Simulation summary

| Crystal | Space group | System | Theory | Remark | Result |
|---|---|---|---|---|---|
| amorphous oxide with a metal composition of In:Ga:Zn = 1:1:4 | - | O atom (bonded to 1 Ga and 3 Zn; 2.85 Å from the defect) at an O vacancy (charge +2; the missing O was bonded to 1 In and 3 Zn; nearest metals Zn at 2.0 Å, Zn at 2.3 Å, In at 2.4 Å, Zn at 2.6 Å and Zn at 3.3 Å) | HSE06 on r²SCAN geometries | such values missed their lab check; a learned potential made the glass | NQCC C_Q for ¹⁷O -2.50 MHz |
| adsorbed CHNH on Al/Co-terminated CoAl(110) | - | - | optB88-vdW//rev-vdW-DF2 | the same calculation in rev-vdW-DF2 missed its lab check | formation energy relative to CH4(g), NH3(g) and H2(g) 0.65 eV |
| gas-phase ligand exchange Rh(acac)(cod) + BH3 → RhH(cod) + BH2OC(CH3)(CHC(CH3)(O)) | - | acac: acetylacetonate, cod: 1,5-cyclooctadiene | PW6B95-D3(BJ)//ωB97X-D3(BJ) | not checked against measurements; a lower saddle may exist | singlet TS enthalpy at 298 K with respect to the isolated reactants (step 2 of 2) -12.5 kJ mol⁻¹ |
| CdS | P63mc, #186 | Mg substituting for Cd at the I2 intrinsic stacking fault on (0001), charge state 0 | r2SCAN | - | Q_Bader(Mg), site nearest the fault plane 1.68 e; d_min(Mg–X) at the site nearest the fault plane, X = any neighboring atom 2.463 Å; magnesium Bader net charge away from the fault (bulk-like site) 1.68 e; Mg nearest-neighbour distance far from the fault plane 2.463 Å; relaxation volume far from the fault -5.7 Å3 |
| aqueous cleavage of the Si-Si bond of Si(BH3⁻)(SiH3)(OH)-SiH3 (a cluster model of silicon with boron) by HF | - | with 3 extra water molecules treated explicitly, 1 mol L⁻¹ etchant, direct pathway involving no adduct | r²SCAN-D4/SMD//B3LYP-D4 | this method missed its lab check | maximum Gibbs energy rise from the reactants or any minimum to a later transition state at 25 °C 99.4 kJ mol⁻¹; log10 of the reaction rate per bond in 1/s from the Eyring equation at 25 °C with 1 M etchant -4.6 |
| polar orthorhombic (Pca21) Hf0.5Zr0.5O2 with Be on 3.12% of the cation sites and compensating vacancies on 1.56% of the O sites | - | stress-free, one quasi-random Zr16Hf15BeO63 cell, single domain, axis 1 the long one and 3 along the polarization as counted from fluorite | PBEsol | not checked against measurements | elastic stiffness coefficient c11 (Voigt notation) 352 GPa; elastic stiffness coefficient c22 (Voigt notation) 368 GPa; elastic stiffness coefficient c33 (Voigt notation) 359 GPa; elastic stiffness coefficient c23 (Voigt notation) 120 GPa; elastic stiffness coefficient c13 (Voigt notation) 107 GPa; elastic stiffness coefficient c12 (Voigt notation) 138 GPa |
| O vacancy decorated with 2 H near the interface of amorphous SiO2 on amorphous InGaZnO4 (model no. 2) | - | distance from interface 2 into the amorphous SiO2: 1.8 Å | r2SCAN | one site in one model; the passivant doesn't stay bonded at the defect; its depth differs with its charge; this method missed its lab check | O–H bond length in charge state +4 0.968 Å; oxygen–hydrogen harmonic stretching wavenumber, charge state +4 3729 cm-1; anharmonic O–H stretch-mode frequency at charge state +4 3555 cm-1; harmonic O–D stretching frequency, charge state +4 2714 cm-1; anharmonic ν(O-D), q = +4 2622 cm-1 |
| InGaZnO4 (amorphous) | - | O atom (bonded to 1 In, 1 Ga and 2 Zn; 2.77 Å from the defect) at an O vacancy holding one H (charge +1; as H on metal; the missing O was bonded to 1 In, 1 Ga and 2 Zn; nearest metals Ga at 1.9 Å, Zn at 2.3 Å, Zn at 2.4 Å, In at 2.5 Å and Zn at 3.2 Å) | LAK on r²SCAN geometries | such values missed their lab check; a learned potential made the glass | NQCC C_Q for ¹⁷O 1.55 MHz |
| solid Ga(tBu-dad)I2 | - | molecular crystal, space group P21, 2 formula units per primitive cell | PBE0-D4//rev-vdW-DF2 | the same calculation in rev-vdW-DF2 missed its lab check on differences between like compounds | E_sub (no ZPE or thermal corrections) 104.0 kJ mol⁻¹; sublimation enthalpy at 298 K from the static energy with a −2RT correction 99.0 kJ mol⁻¹; D4 dispersion correction to the static sublimation energy 102.5 kJ mol⁻¹ |
| short-circuited metal-ferroelectric-metal capacitor of P4mm PbTiO3(001) with SrO-terminated SrMoO3(001) as the metal | - | film: 17 cation layers, termination: TiO2, electrodes: SrMoO3 (cubic perovskite) strained to the film, model: abrupt single-domain | r²SCAN+rVV10 | not checked against measurements | strain normal to the interface at the film's mid-thickness, taking bulk with the same in-plane lattice as zero -2.7 %; average out-of-plane polar cation–anion displacement in the bulk 0.41 Å |
| pseudomorphic Ag on monolayer MoS2 | - | - | rev-vdW-DF2 | the same calculation in r2SCAN+rVV10 missed its lab check on wetting | differential formation energy per atom of monolayer 1, unstrained bulk metal reference (wetting if negative) 0.79 eV; energy change per atom on transferring metal from its unstrained bulk to monolayer 2 0.15 eV; energy change per atom on transferring metal from its unstrained bulk to monolayer 3 0.01 eV; Δγ for the first monolayer, bulk-metal reference 1.46 J/m2; average energy per atom to desorb the whole first monolayer as free atoms 1.98 eV |
| Pd2Zn | Pnma, #62 | r2SCAN-relaxed structure, b < a < c | r²SCAN with spin–orbit coupling | - | areal ballistic conductance for transport normal to the (001) plane 0.442 ×10¹⁵ S/m²; areal ballistic conductance for transport normal to the (100) plane 0.464 ×10¹⁵ S/m²; areal ballistic conductance for transport normal to the (010) plane 0.293 ×10¹⁵ S/m²; areal ballistic conductance for transport normal to the (110) plane 0.397 ×10¹⁵ S/m²; areal ballistic conductance for transport normal to the (101) plane 0.484 ×10¹⁵ S/m²; areal ballistic conductance for transport normal to the (011) plane 0.349 ×10¹⁵ S/m² |